Computed values

| formula | space group | functional | valence-band spin splitting [meV] | α (VB spin splitting) [eV Å] | spin-orbit-induced spin splitting in the conduction band [meV] | linear spin-splitting coefficient of the conduction band [eV Å] |
|---|---|---|---|---|---|---|
| PdSrF6 | R-3 | r²SCAN with spin–orbit coupling | 0.00 | 0.00 | 0.00 | 0.00 |